Computed values

formula; symmetry; case; method; E(ε) − E(0) [meV atom⁻¹]; average of the two in-plane principal stresses (tension taken as positive) [GPa]
Ni4GeSi3; #146; -1% (11-20) biaxial strain; MACE-MPA-0 (machine-learned potential); 1.874; -2.570
CuH; P63mc; +2% biaxial strain in the (10-10) plane, other dimensions held; CHGNet 0.3.0 (machine-learned potential); 4.919; 5.033
AgBiSeTe; #160; (11-20)-plane biaxial strain: +2.4%, cell clamped out of plane; CHGNet 0.3.0 (machine-learned potential); 4.092; 0.794
zinc-blende HgSe; F-43m; -1.2% biaxial strain in the (111) plane; MACE-MPA-0 (machine-learned potential); 2.067; -0.889